Calculated properties

When a neutral vacancy on the silicon sublattice (V_Si) (next to 4 Hf, 1 Si and 4 Ta) in Hf2Si4Ta3 (P21/c) (36-atom cell, from the pure elements) is calculated with optB88-vdW (remark: doubtful: it includes the strain energy of another functional's geometry), the defect formation energy is 2.22 eV. We ran optB88-vdW on a neutral Bi vacancy in PbBi2S4 (R-3m) (28-atom cell, from the pure elements) (remark: doubtful: it includes the strain energy of another functional's geometry) and found that its defect formation energy is 3.95 eV. When a neutral Zn vacancy (site 1 of 4) in CdZnSeTe (P1) (32-atom cell, from the pure elements) is calculated with HSE06 (remark: doubtful: it includes the strain energy of another functional's geometry), the defect formation energy is 3.23 eV. We ran HSE06 on a neutral hydrogen interstitial defect (H_i) in C3Si2Ti (P3m1) (54-atom cell, from the pure elements) (remark: doubtful: it includes the strain energy of another functional's geometry) and found that its defect formation energy is 0.97 eV. We ran r2SCAN on a neutral yttrium-on-gold antisite (Y_Au) in AuRh3Y2 (R-3m) (24-atom cell, from the pure elements) and found that its defect formation energy is 1.18 eV. We ran HSE06 on a neutral Mn-on-Fe antisite in Sr2MnFeO6 (P4/mmm) (40-atom cell, from the pure elements) (remark: doubtful: it includes the strain energy of another functional's geometry) and found that its defect formation energy is -0.87 eV. When a neutral vacancy on the selenium sublattice (V_Se) in Cd2HgSeTe2 (C2) (24-atom cell, from the pure elements) is calculated with r2SCAN, the defect formation energy is 2.06 eV. We ran MACE-MPA-0 (machine-learned potential) on a neutral vacancy on the antimony sublattice (V_Sb) in LaO6PtSb (P312) (54-atom cell, from the pure elements) and found that its defect formation energy is 8.83 eV.